PBEsol ΔSCF on r2SCAN+rVV10 geometries run on bare, distorted (100) surface of cubic TaN, surface Ta atom (bonded to 5 N and H, and to C of the adsorbate; 0.7 Å below the adsorbate-free surface's top heavy atom) beside intact adsorbed Pt(MeCp)Me3, θ = 0.65 nm⁻² (remark: its lab check passed, but had no case like this; the thin slab distorts; the surface is metastable, as it has a lower form; partly dissociated, with a bond stretched by over 18%; the slab is probably too thin, so it may be 0.4 eV off; its calibration, in a metal, may not carry over) finished: binding energy of the Ta 4f7/2 photoemission line (zero at the Fermi level, calibrated using one measured line) = 23.87 eV
PBEsol ΔSCF on r2SCAN+rVV10 geometries run on pristine tantalum (110) substrate, surface Ta atom (bonded to 10 Ta, and to W and 2 Cl of the adsorbate; level with the adsorbate-free surface's top heavy atom; one of 4 alike) beside the adsorbed product of the step WCl5 → WCl4* + Cl*, θ = 0.81 nm⁻² (remark: its lab check passed, but had no case like this; the product may have lower forms) finished: binding energy of the Ta 4f7/2 photoemission line (zero at the Fermi level, calibrated using one measured line) = 22.07 eV, Ta 4f7/2 binding energy shift relative to the substrate peak = 0.51 eV